crystal  symmetry  system  functional  remark  result
Mg2SnGeO6  R3  point defect B_Sn, substitution level 1/4  DFT (PBEsol)  -  total spin magnetic moment of the cell 1 μB; maximum local spin moment 0.291 μB
titania-II  Pbcn  vanadium substitutional on Ti, substitution level 1/8  r2SCAN meta-GGA  -  total spin magnetic moment of the cell 1 μB; maximum local spin moment 0.964 μB
InGa2N3  P6_3mc  point defect Fe_Ga (site 1 of 2), substitution level 1/12  revPBE  -  total spin magnetic moment of the cell 5 μB; maximum local spin moment 3.901 μB
InGaAl2N4  P-42m  point defect Pb_Ga, substitution level 1/4  MS2  -  total spin magnetic moment of the cell 0.926 μB; maximum local spin moment 0.093 μB
MgZn3O4  Pmm2  point defect P_O (next to 1 Mg and 3 Zn), substitution level 1/16  DFT (PBE)  -  total spin magnetic moment of the cell 0.998 μB; maximum local spin moment 0.285 μB
zinc aluminate spinel  -  neutral point defect V_Zn, 28-site supercell  DFT (PBEsol)  -  total spin magnetic moment of the cell 2 μB; maximum local spin moment 0.349 μB
Ba3SrMo4O16  P1  point defect F_O (site 16 of 16), substitution level 1/32  DFT (PBEsol)  -  total spin magnetic moment of the cell 1 μB; maximum local spin moment 0.351 μB
Cu2FeGeS4  Fmm2  In substituting for Fe, 1 in 4  DFT (PBE)  doubtful: the moment doesn't fit the electron count, so bands are partly filled on this k-mesh  total spin magnetic moment of the cell 3.399 μB; maximum local spin moment 2.999 μB
MgNi2O4  I4_1/a  point defect Ag_Mg, substitution level 1/4  DFT (PBE)  -  total spin magnetic moment of the cell 7 μB; maximum local spin moment 0.690 μB
BiSbSeTe2  -  point defect As_Te (site 2 of 4) in a sheet, substitution level 1/8  DFT (PBE)  doubtful  total spin magnetic moment of the cell 1 μB
tungsten disulphide  -  point defect As_S in a sheet, with 12.5% arsenic  WC  doubtful  total spin magnetic moment of the cell 0.413 μB; maximum local spin moment 0.070 μB
Ga2NbSbO8  Cm  neutral point defect V_Ga (site 2 of 2), 36-site supercell  DFT (PBEsol)  doubtful  total spin magnetic moment of the cell 3 μB
In4GaP3As2  Cm  neutral Ga-on-P antisite (site 2 of 3), 30-atom cell  r2SCAN meta-GGA  doubtful: the moment doesn't fit the electron count, so bands are partly filled on this k-mesh  total spin magnetic moment of the cell 1 μB; maximum local spin moment 0.119 μB
Ba2H6CoO6  P2_1/c  neutral point defect V_H (site 3 of 3), 30-site supercell  r2SCAN meta-GGA  -  total spin magnetic moment of the cell 7 μB; maximum local spin moment 2.711 μB
HfSn2S5Se  P3m1  point defect P_Se, substitution level 1/4  PBE+D3(BJ)  doubtful: the moment doesn't fit the electron count, so bands are partly filled on this k-mesh  total spin magnetic moment of the cell 0.778 μB; maximum local spin moment 0.203 μB
Mg2CdZnO4  Pm  neutral point defect V_Mg (site 2 of 2), 32-atom supercell, +0.8% in-plane biaxial strain, (001)-oriented in the ordered crystal's frame  PBEsol+U  -  total spin magnetic moment of the cell 2 μB; maximum local spin moment 0.286 μB